| crystal | symmetry | method | predicted Ce³⁺ 5d level position below the host CBM [eV] |
|---|---|---|---|
| Ca2P2Se6 | P21/c | r2SCAN+U, at the ground state's structure | 0.55 |